Calculated properties

We ran DFT (r2SCAN) on Ru substituting for Co at the Σ9 (221)[1-10] symmetric tilt grain boundary in fluorite CoSi2 (substituting for Co 1.4 Å from the boundary plane, one solute atom per 1.27 nm²) (remark: not checked against measurements) and found that its segregation energy from substitutional solution in the CoSi2 bulk (negative when the solute is bound) is -0.22 eV. We ran DFT (r2SCAN) on P substituting for Si at the coincidence CoSi2–w-AlN interface (Si-terminated CoSi2(111), N-terminated AlN(000-1)) (on the most open Si position, 1 solute per 1.10 nm², 9:13 surface-cell ratio, 13.9° in-plane rotation, AlN under 0.7% and 0.7% strain) (remark: not checked against measurements; an idealized interface, with no sites tried inside the AlN) and found that its segregation energy from substitutional solution in the CoSi2 bulk (negative when the solute is bound) is -0.06 eV. We ran DFT (r2SCAN) on Sb on an interfacial Si site (coincidence interface, Si-terminated CoSi2(111) / Ta-terminated WC-type TaN(0001)) (on the most open Si position, 1 solute per 0.86 nm², 7:12 surface-cell ratio, 10.9° in-plane rotation, TaN under -2.2% and -2.2% strain) (remark: not checked against measurements; an idealized interface, with no sites tried inside the TaN) and found that its segregation energy from substitutional solution in the CoSi2 bulk (negative when the solute is bound) is 0.10 eV. When Cl on the Co site at the CSL interface between Si-terminated CoSi2(111) and Si-terminated 3C-SiC(111) (one impurity atom per 1.10 nm², near-coincidence match of 9:13 surface cells, in-plane rotation 13.9°, misfit accommodated by straining SiC 1.5% and 1.5%) is calculated with RPBE (remark: not checked against measurements; an idealized interface, with no sites tried inside the SiC; a lower, rearranged form isn't counted), the segregation energy at the most stable site, relative to a substitutional site in bulk CoSi2 (negative = favorable segregation) is -0.75 eV.